Ca3Y9Al18CrSiO48 (No. 1) was studied in r2SCAN+U, where its heat of formation equals -3.52 eV/atom.